* TiSi2O6 (C2), (100) plane strained biaxially by -1%: GGA-PBEsol calculated E_gap 4.29 eV
* YCuSe2 (P2_1/c): DFT-LDA calculated E_gap 0.80 eV
* Li3AlAs2Mo2O14 (P-1): r2SCAN0 calculated E_gap 5.40 eV
* MgZn3S2Se2 (Pm), [001], [100] shear strain component = +1.2%: RPBE calculated E_gap 1.69 eV